{"compound": "hafnium tantalum molybdenum carbide HfTa2Mo3C6", "space_group": "Pm, No. 6", "system": "shear strain of +1.8% between the [001] and [010] directions", "method": "PET-OMat-S (machine-learned potential)", "elastic strain energy [meV atom⁻¹]": 1.526, "shear stress [GPa]": 2.413}
{"compound": "SnSi3C4", "space_group": "P-43m", "system": "-0.5% uniaxial strain along [111]", "method": "DFT-PBE", "elastic strain energy [meV atom⁻¹]": 0.366, "stress along the uniaxial loading direction (positive for tension) [GPa]": -2.104}
{"compound": "ordered Mg0.5Zn0.5Sc2O4", "space_group": "F-43m, No. 216", "system": "-1.2% [001] uniaxial strain", "method": "SevenNet-l3i5 (machine-learned potential)", "elastic strain energy [meV atom⁻¹]": 0.754, "stress along the uniaxial loading direction (positive for tension) [GPa]": -1.624}
{"compound": "TiCuLi2NaSe4", "space_group": "P-42m, No. 111", "system": "-3% (001) biaxial strain, out-of-plane dimension fixed", "method": "PET-MAD-S 1.6 (machine-learned potential)", "elastic strain energy [meV atom⁻¹]": 9.220, "half-trace of the in-plane stress tensor (compression negative) [GPa]": -2.135}
{"compound": "Mn-Fe-Co-Ni compound MnFeCo2Ni4", "space_group": "Pmm2, No. 25", "system": "uniaxial strain ∥ [100]: +2%, transverse dimensions constant", "method": "MEAM (force field)", "elastic strain energy [meV atom⁻¹]": 3.490, "stress along the uniaxial loading direction (positive for tension) [GPa]": 4.883}
{"compound": "strontium lead chloride SrPbCl4", "space_group": "R-3m, No. 166", "system": "uniaxial strain ∥ [11-20]: +4.5%, transverse dimensions constant", "method": "PET-MAD-S 1.6 (machine-learned potential)", "elastic strain energy [meV atom⁻¹]": 9.788, "stress along the uniaxial loading direction (positive for tension) [GPa]": 2.319}
{"compound": "ordered Hg0.5Zn0.5Se", "space_group": "P3m1, No. 156", "system": "-2.4% [1-100] uniaxial strain", "method": "DFT-PBEsol", "elastic strain energy [meV atom⁻¹]": 2.277, "stress along the uniaxial loading direction (positive for tension) [GPa]": -1.125}
{"compound": "GeBiSb3Te7", "space_group": "P3m1, No. 156", "system": "(11-20) plane strained biaxially by -4.5%", "method": "rev-vdW-DF2", "elastic strain energy [meV atom⁻¹]": 37.42, "half-trace of the in-plane stress tensor (compression negative) [GPa]": -4.638}